Simulation summary

[r2SCAN on HSE06 geometries] monoclinic HfO2, scandium–vacancy defect pair (ScHf–VO), charge +2, spin 1/2, on the O site with 3 Hf at a mean 2.08 Å, about C1 symmetry, nucleus: O with 3 Hf at 2.04 to 2.19 Å, 2.56 Å from the atom with the most spin (remark: in a test radical the isotropic part was over 25% off the all-electron value): isotropic ¹⁷O hyperfine coupling a = -24.1 MHz, axial ¹⁷O hyperfine coupling b (A∥ = a + 2b) = -19.7 MHz
[r2SCAN on HSE06 geometries] zincblende GaP (space group F-43m), chromium on the gallium site (CrGa), charge 0, spin 3/2, about C3v symmetry, nucleus: Cr with 4 P at 2.36 to 2.38 Å, part of the defect and with the most spin (remark: transition-metal guests' couplings missed their lab check; the orbital term is left out, and may be large; in a test radical the isotropic part was over 25% off the all-electron value): isotropic ⁵³Cr hyperfine coupling a = 3.82 MHz, axial ⁵³Cr hyperfine coupling b (A∥ = a + 2b) = -3.91 MHz
[r2SCAN+rVV10//rev-vdW-DF2] Ru(CH3)Cp(CO)2 adsorbed on Ru(0001) precovered with 10.1 H per nm², slab cell with a surface area of 1.59 nm² (remark: the same calculation in rev-vdW-DF2 missed its lab check on clean surfaces; it may split as it lands; the search may have missed a lower arrangement of the layer): change in adsorption energy from the clean surface (positive if weaker) = 0.36 eV
[RPBE//rev-vdW-DF2] reaction H2* → 2 H* on Ru/Si-terminated CsCl-type RuSi(110) precovered with 8.2 Cl per nm², slab cell with a surface area of 0.97 nm² (remark: the surface itself rearranges; the layer rearranges into a lower form than its reference; the layer has a lower arrangement that the search missed; the search may have missed a lower arrangement of the layer): reverse activation barrier from the separately adsorbed products = 0.36 eV